1. lithium indate [P4/mmm], started as P4mm: MACE-MPA-0 (machine-learned potential) energy per atom referenced to the P4/mmm structure 0.00 meV atom⁻¹
2. RbLuSbI [R3m], at 4 GPa: r2SCAN hole effective mass (harmonic mean over directions) 0.690 mₑ
3. ordered W₀.₅Mo₀.₅ [R3̄m]: PBEsol (remark: doubtful: it includes the strain energy of another functional's geometry) energy per atom referenced to the Cmme structure 400.4 meV atom⁻¹
4. PbSrTi₂O₆ [Fm3̄m], on the lattice of BaSrTi2O6: PBEsol average nearest-neighbor distance 2.132 Å, average distance from the Pb site to its 12 nearest neighbors 2.784 Å
5. Sc₂InGa₂N₅ [Immm]: vdW-DF-cx calculated E_g^dir 1.517 eV
6. SrCaHf₂O₆ [I4̄2m], -3.6% biaxial strain in the (001) plane: PET-MAD-S 1.6 (machine-learned potential) volume per atom 12.6 Å3/atom
7. Ag₂GaAlO₄ [P3̄m1]: SevenNet-l3i5 (machine-learned potential) K_0 145 GPa
8. In₅GaSb₆ [C2/m], +1.2% shear strain between [010] and [001]: PET-OMat-S (machine-learned potential) strain energy per atom 0.057 meV atom⁻¹, shearing stress (τ) 0.029 GPa
9. SbNbTe₄ [P6̄m2]: PBE+D3(BJ) average DOS within approximately ±0.2 eV of the Fermi level 0.885 states/eV per atom
10. cubic strontium titanium oxide, +4.5% biaxial strain in the (001) plane, other dimensions held: r2SCAN+D3(BJ) frequency of the lowest Γ-point optical mode (negative values denote imaginary frequencies) -288.7 cm-1, mean electronic dielectric constant ε_∞ 5.782; vs lab value: unstrained SrTiO3 (Pm-3m): electronic permittivity = 6.2 (square of refractive index)
11. Co₃NiSi₈ [Pmmm]: PBEsol volume per atom 12.6 Å3/atom
12. Cu₂AuIn₂ [P3m1], +2% biaxial strain in the (10-10) plane: LDA average DOS within approximately ±0.2 eV of the Fermi level 0.253 states/eV per atom
13. Ga₂Al₂PAs₃ [Cm], +1% uniaxial strain along [100]: PBE+D4 hole effective mass (harmonic mean over directions) 0.185 mₑ
14. Al₄Zr₂C₅ [R3̄m], +1.5% biaxial strain in the (0001) plane: WC average DOS within approximately ±0.4 eV of the Fermi level 0.172 states/eV per atom
15. W2Se3S [Cm]: HSE06@PBE calculated band gap E_g 1.44 eV
16. Mn₆PtAl₂ [P6̄2m]: PBEsol (remark: doubtful) ΔH_f 0.01 eV atom⁻¹
17. L12 PtFe₃ [Pm3̄m]: r2SCAN magnetic moment 2.32 μB/atom; vs lab value: saturation moment per atom = 2.24 μB (Cu3Au type, 0 K, ordered state)
18. CoCuIn2 [P-6m2], at 6 GPa: PBEsol magnetic moment 0.16 μB/atom
19. K₂TaNbO₆ [P4/mmm]: LDA calculated band gap E_g 1.55 eV; vs lab value: KTa0.5Nb0.5O3 (alloy): band gap = 3.6 eV
20. HfMo₃N₄ [Cmmm]: vdW-DF-C09 ΔH_f -0.95 eV atom⁻¹
21. Ge₃Si₁₁ [R3m], +1% uniaxial strain along [0001], other dimensions held: PBE0 calculated E_g^dir 2.466 eV
22. TiPtNi₂Si₈ [Cmmm]: PBEsol ΔH_f -0.36 eV atom⁻¹
23. CdZnGa₄O₈ [F4̄3m], at 5 GPa: PBEsol (remark: without LO-TO splitting) top zone-centre optical mode 764 cm-1
24. ordered Si₀.₅Ge₀.₂₅Sn₀.₂₅ [Pmm2], -0.8% biaxial strain in the (001) plane: GFN1-xTB (tight binding) strain energy per atom 0.786 meV atom⁻¹, mean in-plane stress (negative in compression) -0.681 GPa
25. NaLaTa2O6 [P4/mmm]: SevenNet-l3i5 (machine-learned potential) Hill-averaged shear modulus G_H 58.41 GPa, VRH Young's modulus 158.7 GPa, C11 351.1 GPa, C12 99.07 GPa, C13 99.87 GPa, C33 381.8 GPa
26. CsInO2 [P63/mmc], at 16 GPa: PBE average electron effective mass 0.32 mₑ
27. FeCoNi₂ [Pmma]: PBEsol magnetic moment 1.38 μB/atom
28. ordered PbS₀.₅Se₀.₅ [C2/m], +3% biaxial strain in the (001) plane, other dimensions held: PBEsol strain energy per atom 19.40 meV atom⁻¹, mean in-plane stress (negative in compression) 3.602 GPa
29. ordered Sn₀.₅Si₀.₅O₂ [Cmmm], at 6 GPa: PBE hole effective mass (harmonic mean over directions) 1.376 mₑ
30. Ba₂ZrTiO₆ [P4/mmm]: PBEsol (remark: doubtful) average electron effective mass 0.67 mₑ
31. In₂AlP₂Sb [I4̄m2], +1.5% biaxial strain in the (001) plane: PBE strain energy per atom 2.959 meV atom⁻¹, mean in-plane stress (negative in compression) 1.165 GPa
32. TiSn3O8 [Immm]: PET-MAD-S 1.6 (machine-learned potential) volume per atom 11.7 Å3/atom